SiC* → C* + Si* on Mo(110) was studied in harmonic transition-state theory on rev-vdW-DF2 (remark: this method missed its lab check on barriers), where its decadic logarithm of the forward rate coefficient in s⁻¹ at 200 °C equals 9.8, its decadic logarithm of the forward rate coefficient in s⁻¹ at 300 °C equals 10.4, its decadic logarithm of the forward rate coefficient in s⁻¹ at 400 °C equals 10.8 and its common logarithm of the rate constant of the back reaction in s⁻¹ per site, at 300 °C and unit coverages equals 7.3.
the reaction CH3CHO* → CH3CO* + H* on Ni/Si-terminated NiSi(111) was studied in harmonic transition-state theory on rev-vdW-DF2 (remark: this method missed its lab check on barriers), where its decadic logarithm of the forward rate coefficient in s⁻¹ at 200 °C equals 6.5, its decadic logarithm of the forward rate coefficient in s⁻¹ at 300 °C equals 7.6, its decadic logarithm of the forward rate coefficient in s⁻¹ at 400 °C equals 8.4, its common logarithm of the rate constant of the back reaction in s⁻¹ per site, at 300 °C and unit coverages equals 5.7 and its reactive sticking coefficient at 300 °C (log10) equals 0.0.
the reaction NCCN* → CCN* + N* on Ru(10-15) was studied in harmonic transition-state theory on r²SCAN+rVV10//rev-vdW-DF2 (remark: the same calculation in rev-vdW-DF2 missed its lab check on barriers), where its decadic logarithm of the forward rate coefficient in s⁻¹ at 200 °C equals 3.1, its decadic logarithm of the forward rate coefficient in s⁻¹ at 300 °C equals 5.0, its decadic logarithm of the forward rate coefficient in s⁻¹ at 400 °C equals 6.3 and its common logarithm of the rate constant of the back reaction in s⁻¹ per site, at 300 °C and unit coverages equals -7.5.
Within harmonic transition-state theory on optB88-vdW//rev-vdW-DF2, Al(C2H5)F* → AlF* + C2H5* on Al-terminated γ-TiAl(110) (remark: the same calculation in rev-vdW-DF2 missed its lab check on barriers) is found to have a decadic logarithm of the forward rate coefficient in s⁻¹ at 200 °C of 7.4, a decadic logarithm of the forward rate coefficient in s⁻¹ at 300 °C of 8.3, a decadic logarithm of the forward rate coefficient in s⁻¹ at 400 °C of 9.0 and a common logarithm of the rate constant of the back reaction in s⁻¹ per site, at 300 °C and unit coverages of 12.2.
Within harmonic transition-state theory on rev-vdW-DF2, *CH3C → *CH2C + *H on the Al/Sc-terminated Al3Sc(111) facet (remark: this method missed its lab check on barriers) is found to have a decadic logarithm of the forward rate coefficient in s⁻¹ at 200 °C of 7.7, a decadic logarithm of the forward rate coefficient in s⁻¹ at 300 °C of 8.7, a decadic logarithm of the forward rate coefficient in s⁻¹ at 400 °C of 9.4 and a common logarithm of the rate constant of the back reaction in s⁻¹ per site, at 300 °C and unit coverages of 6.6.
the decomposition of surface-bound SiClN(CH3)2 to surface-bound N(CH3)2 and SiCl on silicon-terminated NbSi2(10-12) was studied in harmonic transition-state theory on RPBE//rev-vdW-DF2, where its decadic logarithm of the forward rate coefficient in s⁻¹ at 200 °C equals 10.1, its decadic logarithm of the forward rate coefficient in s⁻¹ at 300 °C equals 10.7, its decadic logarithm of the forward rate coefficient in s⁻¹ at 400 °C equals 11.1 and its common logarithm of the rate constant of the back reaction in s⁻¹ per site, at 300 °C and unit coverages equals 7.1.
Within harmonic transition-state theory on rev-vdW-DF2, CH2CHCH(a) → CH2CHC(a) + H(a) on the Ir(211) facet (remark: this method missed its lab check on barriers) is found to have a decadic logarithm of the forward rate coefficient in s⁻¹ at 200 °C of 5.2, a decadic logarithm of the forward rate coefficient in s⁻¹ at 300 °C of 6.6, a decadic logarithm of the forward rate coefficient in s⁻¹ at 400 °C of 7.6 and a common logarithm of the rate constant of the back reaction in s⁻¹ per site, at 300 °C and unit coverages of 2.8.
Within harmonic transition-state theory on r²SCAN+rVV10//rev-vdW-DF2, the reaction CH3C(C)OH* → CH2C(C)OH* + H* on Cu(111) (remark: the same calculation in rev-vdW-DF2 missed its lab check on barriers) is found to have a decadic logarithm of the forward rate coefficient in s⁻¹ at 200 °C of -3.2, a decadic logarithm of the forward rate coefficient in s⁻¹ at 300 °C of -0.4, a decadic logarithm of the forward rate coefficient in s⁻¹ at 400 °C of 1.5 and a common logarithm of the rate constant of the back reaction in s⁻¹ per site, at 300 °C and unit coverages of 7.6.
Within harmonic transition-state theory on rev-vdW-DF2, the reaction Mo(NH2)Cl2* → Mo(HCl)(NH)Cl* on Mo/N-terminated β-Mo2N(001) (remark: this method missed its lab check on barriers; only an estimate, as no saddle converged) is found to have a decadic logarithm of the forward rate coefficient in s⁻¹ at 200 °C of -8.4, a decadic logarithm of the forward rate coefficient in s⁻¹ at 300 °C of -4.5, a decadic logarithm of the forward rate coefficient in s⁻¹ at 400 °C of -1.6 and a log10(k_rev/s⁻¹) at 300 °C of 8.3.
Within harmonic transition-state theory on r²SCAN+rVV10//rev-vdW-DF2, the reaction Rh(C2H5)(PF3)2* + H* → Rh(PF3)2* + C2H6* on Rh(111) (remark: the same calculation in rev-vdW-DF2 missed its lab check on barriers; the slab's lower magnetic state isn't used) is found to have a log10(k_f/s⁻¹) at 200 °C, per site at unit coverages of 4.3, a log10(k_f/s⁻¹) at 300 °C, per site at unit coverages of 5.9, a log10(k_f/s⁻¹) at 400 °C, per site at unit coverages of 7.0 and a common logarithm of the rate constant of the back reaction in s⁻¹ per site, at 300 °C and unit coverages of 7.6.
Within harmonic transition-state theory on rev-vdW-DF2, *MoO2I → *MoO2 + *I on t-MoSi2(112) (tetragonal phase, Si-terminated) (remark: this method missed its lab check on barriers; the surface itself rearranges) is found to have a decadic logarithm of the forward rate coefficient in s⁻¹ at 200 °C of 11.6, a decadic logarithm of the forward rate coefficient in s⁻¹ at 300 °C of 11.7, a decadic logarithm of the forward rate coefficient in s⁻¹ at 400 °C of 11.8 and a common logarithm of the rate constant of the back reaction in s⁻¹ per site, at 300 °C and unit coverages of 10.8.
AlH(CH3)2Cl* → Al(CH3)2Cl* + H* on the Al-terminated RuAl(100) surface was studied in harmonic transition-state theory on rev-vdW-DF2 (remark: this method missed its lab check on barriers), where its decadic logarithm of the forward rate coefficient in s⁻¹ at 200 °C equals 6.2, its decadic logarithm of the forward rate coefficient in s⁻¹ at 300 °C equals 7.4, its decadic logarithm of the forward rate coefficient in s⁻¹ at 400 °C equals 8.2 and its common logarithm of the rate constant of the back reaction in s⁻¹ per site, at 300 °C and unit coverages equals 10.1.
the surface step cyclo[CH(SiH3)CHCHCHCH]* → cyclo[CH(SiH2)CHCHCHCH]* + H* on the Si-terminated C54-TiSi2(111) surface was studied in harmonic transition-state theory on RPBE//rev-vdW-DF2 (remark: the reactant is unbound in this method, so this means little), where its decadic logarithm of the forward rate coefficient in s⁻¹ at 200 °C equals 10.7, its decadic logarithm of the forward rate coefficient in s⁻¹ at 300 °C equals 11.0 and its decadic logarithm of the forward rate coefficient in s⁻¹ at 400 °C equals 11.2.
Within harmonic transition-state theory on RPBE//rev-vdW-DF2, dissociation of adsorbed CHNH2 into adsorbed CNH2 and an adsorbed H atom on Si-terminated MnP-type RhSi(011) (axes b < a < c) is found to have a decadic logarithm of the forward rate coefficient in s⁻¹ at 200 °C of -2.2, a decadic logarithm of the forward rate coefficient in s⁻¹ at 300 °C of 0.4, a decadic logarithm of the forward rate coefficient in s⁻¹ at 400 °C of 2.2 and a common logarithm of the rate constant of the back reaction in s⁻¹ per site, at 300 °C and unit coverages of 5.1.